First-principles data

TaVS4 (C2/m) | PBEsol+DMFT | maximum long-time d-shell magnetic moment in the paramagnetic phase: 0.922 μ_B | largest instantaneous d-shell magnetic moment: 1.958 μ_B | ratio of the quasiparticle effective mass to the band mass: 1.781
HfVSe2Te2 (P-3m1) | PBEsol+DMFT | maximum long-time d-shell magnetic moment in the paramagnetic phase: 1.512 μ_B | largest instantaneous d-shell magnetic moment: 2.213 μ_B | ratio of the quasiparticle effective mass to the band mass: 2.381
monoclinic AlNbO4 (C2/m) | PBEsol+DMFT | maximum long-time d-shell magnetic moment in the paramagnetic phase: 0.000 μ_B | largest instantaneous d-shell magnetic moment: 1.373 μ_B
RbCaRhF6 (F-43m) | PBEsol+DMFT | maximum long-time d-shell magnetic moment in the paramagnetic phase: 0.019 μ_B | largest instantaneous d-shell magnetic moment: 0.813 μ_B
Ni2CuS6 (C2/m), lattice parameters set to Ni2CuSe6 values | PBEsol+DMFT | maximum long-time d-shell magnetic moment in the paramagnetic phase: 0.051 μ_B | largest instantaneous d-shell magnetic moment: 1.115 μ_B | ratio of the quasiparticle effective mass to the band mass: 1.063
CoPt2Cu2Al (Fmm2), 3 GPa | PBEsol+DMFT | maximum long-time d-shell magnetic moment in the paramagnetic phase: 0.818 μ_B | largest instantaneous d-shell magnetic moment: 1.572 μ_B | ratio of the quasiparticle effective mass to the band mass: 1.740
Nb2MnIn (P4/mmm), -0.5% biaxial strain in the (001) plane | PBEsol+DMFT | maximum long-time d-shell magnetic moment in the paramagnetic phase: 0.285 μ_B | largest instantaneous d-shell magnetic moment: 1.888 μ_B | ratio of the quasiparticle effective mass to the band mass: 1.241
Mg2Fe3Ge (R-3m) | PBEsol+DMFT | maximum long-time d-shell magnetic moment in the paramagnetic phase: 1.435 μ_B | largest instantaneous d-shell magnetic moment: 2.133 μ_B | ratio of the quasiparticle effective mass to the band mass: 3.555
VMnNi2 (I4/mmm) | PBEsol+DMFT | maximum long-time d-shell magnetic moment in the paramagnetic phase: 2.128 μ_B | largest instantaneous d-shell magnetic moment: 2.772 μ_B
Y2Co5P2 (P4/mmm) | PBEsol+DMFT | maximum long-time d-shell magnetic moment in the paramagnetic phase: 0.482 μ_B | largest instantaneous d-shell magnetic moment: 1.468 μ_B | ratio of the quasiparticle effective mass to the band mass: 1.598
Pt5NiZn4 (P4/mmm) | PBEsol+DMFT | maximum long-time d-shell magnetic moment in the paramagnetic phase: 0.472 μ_B | largest instantaneous d-shell magnetic moment: 1.043 μ_B | ratio of the quasiparticle effective mass to the band mass: 1.674
La2Pd2Au3 (C2/m), ε_biax = +1.5% in the (010) plane, all other strains zero | PBEsol+DMFT | maximum long-time d-shell magnetic moment in the paramagnetic phase: 0.013 μ_B | largest instantaneous d-shell magnetic moment: 0.686 μ_B | ratio of the quasiparticle effective mass to the band mass: 1.005